{"compound": "sylvanite AuAgTe4", "system": "+1.5% [010] uniaxial strain, lateral dimensions fixed", "method": "r2SCAN", "energy relative to the unstrained structure [meV per atom]": 0.654, "uniaxial stress (+ tensile, − compressive) [GPa]": 0.462}
{"compound": "RuNi3Ge4", "space_group": "Pm", "system": "+1.2% axial strain in the [001] direction", "method": "SevenNet-0 (machine-learned potential)", "remark": "doubtful: it relaxed to a cell whose proportions differ from the given one's by over 8%", "energy relative to the unstrained structure [meV per atom]": 0.185, "uniaxial stress (+ tensile, − compressive) [GPa]": 0.366}
{"compound": "Ge7Si", "space_group": "R3", "system": "+2.25% shear strain between [0001] and [1-100]", "method": "Tersoff (force field)", "energy relative to the unstrained structure [meV per atom]": 1.244, "τ [GPa]": 0.860}
{"compound": "Tl3AsSe3", "space_group": "R3m", "system": "(10-10) plane strained biaxially by +2%", "method": "r2SCAN", "energy relative to the unstrained structure [meV per atom]": 1.472, "half-trace of the in-plane stress tensor (compression negative) [GPa]": 0.377}
{"compound": "ordered AlP0.5As0.5", "space_group": "R3m", "system": "shear strain of +2.4% between the [0001] and [1-100] directions", "method": "GFN1-xTB (tight binding)", "energy relative to the unstrained structure [meV per atom]": 1.083, "τ [GPa]": 0.666}
{"compound": "ScInGa2O6", "space_group": "R3", "system": "(0001) plane strained biaxially by +0.75%", "method": "PBEsol", "energy relative to the unstrained structure [meV per atom]": 1.339, "half-trace of the in-plane stress tensor (compression negative) [GPa]": 2.880}
{"compound": "EuBaHfTiO6", "space_group": "F-43m", "system": "-3% biaxial strain in the (001) plane, other dimensions held", "method": "CHGNet 0.3.0+D3(BJ) (machine-learned potential)", "energy relative to the unstrained structure [meV per atom]": 34.53, "half-trace of the in-plane stress tensor (compression negative) [GPa]": -15.29}
{"compound": "MnFePtNi", "space_group": "P4mm", "system": "-0.8% biaxial strain in the (110) plane", "method": "MACE-MPA-0 (machine-learned potential)", "energy relative to the unstrained structure [meV per atom]": 1.532, "half-trace of the in-plane stress tensor (compression negative) [GPa]": -2.337}